We ran DFT-r2SCAN on the FeNbSb (110) surface (F-43m) (6.2 Å thick layer) and found that its mean NN distance is 2.475 Å, its film thickness t from the outermost nuclear positions is 4.474 Å and its minimum interatomic distance is 2.397 Å.